| formula | space group | system | functional | remark | net spin magnetization integrated over the cell [μ_B] | max. atomic spin moment m_s [μ_B] |
|---|---|---|---|---|---|---|
| LiAlH₄ | #215 | Cd_Al defect, 1 in 8 | r²SCAN+rVV10 | - | 1 | 0.074 |
| Na₆Cl₅Br | #10 | neutral V_Na defect (site 4 of 4), 24-atom cell | DFT-PBE | - | 1 | 0.179 |
| SnSi9 | Cm | neutral Si vacancy (site 5 of 9), 30-atom cell | DFT (LDA) | doubtful | 0.220 | 0.018 |
| Cs₂SiAsP | #46 | neutral P_Si defect, 30-atom cell | PBE+D3(BJ) | - | 0.974 | 0.085 |
| 4H-GeC | P63mc | neutral C vacancy (site 2 of 2), under -2% of biaxial strain in the (0001) plane, 32-atom cell | HSE06+D3(BJ) | doubtful | 0.500 | 0.143 |
| Al₃SbAs₂ | #156 | neutral V_Sb defect, 24-atom cell | DFT-PBE | doubtful: the moment doesn't fit the electron count, so bands are partly filled on this k-mesh | 0.777 | 0.050 |
| NbMoAl₁₀ | #148 | Mn_Mo defect, 1 in 4 | DFT-PBE | doubtful | 0.960 | 1.219 |
| WMoSSe3 | P3m1 | Bi substituting for Mo, 1 in 4 | PBE+D3(BJ) | doubtful: the moment doesn't fit the electron count, so bands are partly filled on this k-mesh | 0.562 | 0.123 |
| theta-Al₂O₃ | - | neutral V_Al defect (6-fold site), 30-atom cell | PBE+D3 | - | 3 | 0.538 |
| Cd₂HgZnSe₄ | #1 | Cu_Hg defect, 1 in 4 | DFT-PBE | doubtful | 0.444 | 0.119 |
| NaInSe₂ | #166 | As_Se defect, 1 in 14 | DFT-PBEsol | - | 1 | 0.133 |
| BaSrTi2O6 | I4mm | neutral O vacancy (5-fold site), 30-atom cell | DFT-PBEsol | doubtful: the moment doesn't fit the electron count, so bands are partly filled on this k-mesh | 0.993 | 0.171 |